* tantalum molybdenum nitride Ta5MoN6 (Imm2): PET-MAD-S 1.6 (machine-learned potential) min. optical phonon freq. at Γ (imag. as negative) 132.7 1/cm
* barium titanium arsenide BaTiAs2 (P63/mmc): PBEsol min. optical phonon freq. at Γ (imag. as negative) 67.83 1/cm
* Cu2GeO3 (Imm2): PBEsol min. optical phonon freq. at Γ (imag. as negative) -82.43 1/cm
* intermetallic Pt3Cd (Pm-3m), (001) plane strained biaxially by -0.8%: HSE06 min. optical phonon freq. at Γ (imag. as negative) 114.6 1/cm
* Rb2PdH6 (Fm-3m), -0.8% uniaxial strain along [110]: r2SCAN min. optical phonon freq. at Γ (imag. as negative) 76.50 1/cm, ε_∞ (isotropic average) 2.663, directionally averaged long-wavelength refractive index 1.632
* Lu3InC2F4 (Cm): PBEsol min. optical phonon freq. at Γ (imag. as negative) 80.00 1/cm, ε_∞ (isotropic average) 6.427, directionally averaged long-wavelength refractive index 2.535
* magnesium tin tungsten oxide MgSn2WO6 (R3): r2SCAN (remark: doubtful) min. optical phonon freq. at Γ (imag. as negative) 42.52 1/cm
* VSi2I6 (C2/m): r2SCAN+rVV10 min. optical phonon freq. at Γ (imag. as negative) 29.94 1/cm
* Zn3Mg2Se4Te (R3m), [1-100] axis strained uniaxially by -3.6%: HSE06 min. optical phonon freq. at Γ (imag. as negative) 26.69 1/cm
* SrCaAu2Ga2 (P-3m1), -0.75% uniaxial strain along [1-100]: PBEsol min. optical phonon freq. at Γ (imag. as negative) 57.65 1/cm
* intermetallic LaCu2Ni3 (P6/mmm): r2SCAN min. optical phonon freq. at Γ (imag. as negative) 50.70 1/cm
* intermetallic Pd2Zn3 (P-3m1): optB88-vdW (remark: doubtful: the pseudopotential, basis or grid may have caused an error) min. optical phonon freq. at Γ (imag. as negative) 99.42 1/cm